We ran r2SCAN+rVV10 on rescaled PBEsol geometries on the step along [010] on the (100) surface of Ir [Fm-3m] (obtained from the unreconstructed stepped (701) surface with single-layer steps and 13.4 Å terraces) (remark: this method missed its lab check) and found that its E_step per period along the step is 513 meV and its formation energy per unit length of step edge is 133.3 meV/Å. We ran r2SCAN on an O atom (neighbours Zn at 1.90 Å (which has 3 O), In at 2.18 Å (5 O), In at 2.20 Å (5 O), In at 2.39 Å (6 O); 2.73 Å from the defect) at interstitial H (charge 0; as H on metal; nearest metals Zn at 1.7 Å, Zn at 1.8 Å, Ga at 2.9 Å, In at 3.0 Å and Zn at 3.1 Å) in a-In–Ga–Zn–O with cation ratio In:Ga:Zn = 5:1:6 (remark: a learned potential made the glass; the structure isn't a minimum in HSE06; this form is never the stable one in HSE06) and found that its s-orbital spin population in the atom's PAW sphere is 0.001 electrons and its p component of the local spin magnetization in the PAW sphere is 0.071 electrons. We ran scalar-relativistic r2SCAN on an isolated neutral In–Bi atom pair (In → Bi (at rest), vs. E_lab, classical scattering on the repulsive part of V(r), lowest state found) (remark: not checked against measurements) and found that its nuclear stopping cross section at 155 eV is 418 eV Å², its nuclear stopping cross section at 465 eV is 835 eV Å², its nuclear stopping cross section at 1549 eV is 1630 eV Å² and its nuclear stopping cross section at 4648 eV is 2730 eV Å². When Cr-doped polar orthorhombic ZrO2 (Pca2₁) with Cr on 12.5% of cation sites and charge-compensating vacancies on 3.12% of O sites (σ = 0, Zr28Cr4O62 SQS (one configuration), lowest path found for P reversal of 32 f.u., no constraint on the path) is calculated with r2SCAN+rVV10 (remark: the saddle is unconfirmed), the volume per cation at the transition state is 33.61 Å3 and the calculated band gap (at the transition state) is 1.71 eV. We ran HSE06 on wurtzite AlN with 33.3% Sc on the cation sublattice, the Sc atoms filling neighboring basal planes in turn (variable-cell relaxation to zero stress, Al32Sc16N48 supercell, single-domain state) and found that its piezoelectric coefficient d33 is 9.7 pm/V, its piezoelectric coefficient d31 is -4.0 pm/V, its piezoelectric coefficient d15 is -5.1 pm/V and its d33,f piezo coefficient of a clamped thin film (c-axis direction) is 6.03 pm/V. We ran r2SCAN+rVV10 on wurtzite SiC, 180° domain wall, (31-40) wall plane (IDB* model, kink interval 3½ cells, step mechanism: kink motion, biaxial strain (in the plane perpendicular to the polarization axis): -2%) (remark: not checked against measurements) and found that its γ_DW is 583.3 mJ/m², its areal energy barrier for rigid domain-wall motion by one step is 312.3 mJ/m², its critical electric field for barrier-free rigid-wall translation at 0 K is 43 MV/cm and its difference in polarization between the domains on either side of the wall is 400.5 μC cm⁻². We ran HSE06 on r2SCAN+rVV10 geometries on Lu-doped polar orthorhombic Hf0.5Zr0.5O2 (Pca2₁) with Lu on 6.25% of cation sites and charge-compensating vacancies on 1.56% of O sites (no applied stress, one quasirandom Hf15Zr15Lu2O63 supercell, single-domain homogeneous reversal, Pbcm-mediated, O crossing from one side of the cation planes to the other) (remark: not checked against measurements) and found that its ferroelectric switching energy barrier is 181.6 meV per formula unit. When gaseous AuCl(PF3)⁻ (doublet, anion of: chloro(trifluorophosphine)gold) is calculated with ωB97X-D3(BJ), the Hirshfeld atomic charge of Au is 0.05 e, the Hirshfeld atomic charge of Cl is -0.49 e, the net Hirshfeld charge of the PF3 fragment is -0.56 e, the Hirshfeld ρ_s(Au) is 0.09, the Hirshfeld ρ_s(Cl) is 0.02 and the Hirshfeld spin population on the trifluorophosphine ligand is 0.89. We ran rev-vdW-DF2 with HSE06 band edges on a chromium substitutional on strontium in cubic SrTiO3 [Pm-3m] (μ_i = μ_i(pure element) for every species) (remark: not checked against measurements) and found that its midgap formation energy is 3.74 eV and its thermodynamically stable charge state at E_F = E_VBM + E_g/2 is 1 e. We ran r2SCAN on hexagonal wurtzite ZnO with 8.33% anion-site Se doping (variable-cell relaxation to zero stress, Zn48O44Se4 supercell, single-domain state) (remark: the same calculation in r2SCAN+rVV10 missed its lab check) and found that its piezoelectric coefficient d33 is 10.9 pm/V, its piezoelectric coefficient d31 is -5.5 pm/V, its piezoelectric coefficient d15 is -12.5 pm/V and its d33,f piezo coefficient of a clamped thin film (c-axis direction) is 5.62 pm/V. We ran r2SCAN+rVV10 on the reaction O-H* + Sn(NMe2)4 → O-Sn(NMe2)3* + HNMe2 (first ligand exchange) on hydroxylated rutile SnO2(110) with 4.7 on-top OH and 4.7 bridging OH per square nanometre (surface supercell of 1.29 nm²) (remark: other bonds change too; sensitive to the slab's thickness) and found that its product-state bond length of the newly formed Sn–O bond is 2.04 Å. When an O atom (bonded to 1 Al at 1.83 Å and 4 Mo at 2.21 to 2.54 Å; 1.2 Å outside the electrode's outer plane) in a stack of amorphous Al2O3 capacitor with Mo(110) electrodes and 6.2 excess O atoms per nm² is calculated with LAK ΔSCF on r2SCAN geometries (remark: atoms' shifts narrowly missed their lab check; one small model of the interface; the stack has a lower, rebuilt form; the shift's zero is unsure by a few tenths of an eV), the O 1s XPS chemical shift referenced to the average binding energy of amorphous Al2O3 sites 3 to 5.5 Å from the metal is -1.20 eV. We ran B2GP-PLYP-D3(BJ)//ωB97X-D3(BJ) on the reaction Sn(SiCl3)Cl3(g) + e⁻ → Sn(SiCl3)Cl2⁻(g) + Cl(g) (remark: not checked against measurements) and found that its thermochemical onset at 0 K is -0.31 eV. We ran HSE06 on a lead substitutional on bismuth in ferroelectric SrBi2Ta2O9 (remark: this charge state isn't settled) and found that its nearest-neighbour Pb–O distance, charge state +1 is 2.11 Å, its magnitude of the Pb displacement from its lattice site for defect charge +1 is 0.30 Å, its nearest-neighbour Pb–O distance, charge state -1 is 2.37 Å and its magnitude of the Pb displacement from its lattice site for defect charge -1 is 0.19 Å. We ran r2SCAN+rVV10 on the reaction O-H* + Hf(NMe2)4 → O-Hf(NMe2)3* + HNMe2 (first ligand exchange) on GaAs(110), with one OH on each top Ga and one H on each top As (1.35 nm² cell) and found that its product-state bond length of the newly formed Hf–O bond is 1.95 Å. We ran HSE06 on interstitial Mo in monoclinic HfO2 [P21/c] (charge +1, spin 1/2, about C1 symmetry, nucleus: O with 4 Hf at 2.15 to 2.40 Å and 1 Mo at 2.20 Å, 2.2 Å from the atom with the most spin) and found that its a_iso(¹⁷O) is -1.07 MHz, its ¹⁷O axial hyperfine parameter b with A∥ = a + 2b is -2.36 MHz, its quadrupolar coupling constant χ of oxygen-17 is -2.18 MHz, its η_EFG is 0.36, its Voronoi spin population of the atom is 0.021 electrons and its integrated p spin density inside the atomic PAW sphere is 0.005 electrons. When Mg_2/ML-WSe2 (ML = monolayer) (most favorable adsorption geometry found, cluster unreacted with the surface) is calculated with rev-vdW-DF2 (remark: the same calculation in r2SCAN+rVV10 missed its lab check), the −E_form per atom of the adsorbed cluster, relative to isolated adatoms (positive = stable) is 0.11 eV, the E_detach (one atom to an isolated adatom) is 0.22 eV, the formation energy per metal atom (reference: bulk metal) is 1.00 eV and the per-atom atomization energy of the supported cluster, to free atoms and the bare surface is 0.37 eV. When In [I4/mmm] (body-centred tetragonal structure, in tension along [100], other stresses relaxed) is calculated with r2SCAN (remark: in r2SCAN the structure is unstable, or nearly so, even before it's strained; so low a stress is rough, and there may be a later peak), the σ_true at 1% tensile strain is 0.20 GPa, the σ_true at 1.75% tensile strain is 0.27 GPa, the σ_true at 2.1% tensile strain is 0.29 GPa and the σ_true at 2.5% tensile strain is 0.30 GPa. We ran HSE06 on Se-substitutional H in freestanding ML 1T-SnSe2 (remark: a shallow level, mostly set by the cell's size; depends on the cell's size; such values missed their lab check) and found that its (+/0) defect level above the top of the valence band is 1.18 eV, its donor ionization energy (+/0) is 0.34 eV and its ε(+1/0) vs. vacuum is -5.40 eV. We ran CCSD(T)//ωB97X-D3(BJ) on the gas-phase dissociation BCl(OMe) → BCl + OCH3 (remark: not checked against measurements) and found that its BDE(0 K) is 4.02 eV. When a free-standing 0.68 nm thick (111) film of Pt [Fm-3m] (thickness of 3 atomic planes) is calculated with PBEsol, the geometry-optimised interlayer separation (layers 1 and 2 from the top) is 2.274 Å and the geometry-optimised interlayer separation (layers 2 and 3 from the top) is 2.274 Å. When N2 adsorbed on Al-terminated RuAl(100) is calculated with rev-vdW-DF2, the shortest N-Al distance (adsorbate N, surface Al) is 1.95 Å, the shortest N-Ru distance (adsorbate N, surface Ru) is 2.23 Å and the adsorbate N–N bond length is 1.37 Å. When tantalum at a substitutional site in diamond cubic Si (charge 0, spin 1/2, about D2d symmetry, nucleus: Ta with 4 Si at 2.51 Å, part of the defect and with the most spin) is calculated with PBEsol on HSE06 geometries (remark: transition-metal guests' couplings missed their lab check; much of the isotropic part may be the PAW potential's error; the PAW potential made test molecules' isotropic parts too large; the orbital term is left out, and may be large; the isotropic part lacks core polarization), the A_iso(¹⁸¹Ta) is -25.1 MHz. When B19 AuCd [Pmma] is calculated with r2SCAN (remark: not checked against measurements), the Au s-state weight in the summed PDOS at E_F is 24 %, the Au p contribution to the projected density of states at the Fermi level is 22 %, the percentage Au d character of the projected density of states at the Fermi level is 11 %, the Cd s-state weight in the summed PDOS at E_F is 21 %, the Cd p contribution to the projected density of states at the Fermi level is 21 % and the percentage Cd d character of the projected density of states at the Fermi level is 1 %. We ran B2GP-PLYP-D3(BJ)//ωB97X-D3(BJ) on the gas-phase dissociative ionization e⁻ + CoEt(CO)3 → CoEt(CO)2 + CO⁺ + 2 e⁻ (remark: not checked against measurements) and found that its thermochemical onset at 0 K is 15.55 eV. We ran HSE06 on interstitial O in a heterostructure of monoclinic HfO2(010) between W(110) electrodes (at a distance of 10.2 Å from the surface atomic plane of the electrode at interface 2, within monoclinic HfO2, areal concentration 9.4×10¹³ cm⁻²) (remark: one site in one model; a lone defect's would differ; only one void was searched; not checked against measurements) and found that its E_f(E_F,electrode) relative to molecular O2 is -1.21 eV. When the gas-phase reaction SiBr3Cl → SiBr2Cl + Br is calculated with optB88-vdW//PBE0-D3(BJ), the ΔH_rxn at 298 K is 346.7 kJ mol⁻¹. When the gas-phase dissociative ionization e⁻ + B(SMe)3 → B(SMe)2 + SMe⁺ + 2 e⁻ is calculated with CCSD(T)//ωB97X-D3(BJ) (remark: not checked against measurements), the thermochemical onset at 0 K is 13.45 eV. When the reaction OH* + H2 → H* + H2O on amorphous WO3 with 4.1 OH per nm² (a model of tungsten's native oxide) (1.46 nm² cell) is calculated with HSE06-D3(BJ)//r2SCAN+rVV10 (remark: r2SCAN+rVV10 missed its lab check on barriers; from a constrained structure, not a true saddle; one patch of a glass that a learned potential made), the ΔE‡ (from the adsorbed state) is 1.66 eV and the ΔE_TS (vs. separated reactants) is 1.53 eV. When the gas-phase reaction SBr → S + Br is calculated with r2SCAN-D4//PBE0-D3(BJ) (remark: not checked against measurements), the BDE at 298 K is 259.4 kJ mol⁻¹. We ran scalar-relativistic r2SCAN on an isolated neutral Ni–Ga atom pair (spin-polarized (unrestricted), lowest state found) and found that its difference between the numbers of majority- and minority-spin electrons at 0.25 Å is 1, its difference between the numbers of majority- and minority-spin electrons at 0.3 Å is 3, its difference between the numbers of majority- and minority-spin electrons at 0.35 Å is 1, its difference between the numbers of majority- and minority-spin electrons at 0.4 Å is 1, its difference between the numbers of majority- and minority-spin electrons at 0.45 Å is 1 and its difference between the numbers of majority- and minority-spin electrons at 0.5 Å is 1. When thermal ALD of Ru on Ru(10-15) from alternating pulses of ruthenocene (RuCp2) and N2H4 (doses: 10 Pa for 2 s then 100 Pa for 10 s, with 5 s purges) is calculated with a mean-field microkinetic model on RPBE//rev-vdW-DF2 (worse than guessing on published processes) (remark: this model missed its lab check; every site acts as a step edge in the model; the precursor already loosens a ligand as it lands; the model has no sink for the precursor's carbon, so any that stays limits growth; no growth of Ru; that may be false, as this functional puts deposition too far uphill), the net areal density of Ru atoms added per cycle at 400 °C is 0.068 atoms/nm².